First-principles data

Ag1 Ba2 Br5 [C2/c] | GGA-PBEsol | atomic volume: 31.3 Å³ per atom